{"formula": "Ti2O3", "sg": "No. 60", "case": "bands: r2scan, kelvin: 600", "xc": "r²SCAN+DMFT on the frontier bands at 600 K, paramagnetic", "frontier-band DMFT long-time local moment [μB]": 1}
{"formula": "perovskite CaCrO3", "case": "bands: r2scan, kelvin: 600", "xc": "r²SCAN+DMFT on the frontier bands at 600 K, paramagnetic", "frontier-band DMFT long-time local moment [μB]": 1.9}
{"formula": "Cr2GeO6", "sg": "No. 136", "case": "bands: r2scan, kelvin: 600", "xc": "r²SCAN+DMFT on the frontier bands at 600 K, paramagnetic", "frontier-band DMFT long-time local moment [μB]": 2}
{"formula": "Ti2VO6", "sg": "P42/mnm", "case": "bands: r2scan, kelvin: 600", "xc": "r²SCAN+DMFT on the frontier bands at 600 K, paramagnetic", "frontier-band DMFT long-time local moment [μB]": 1}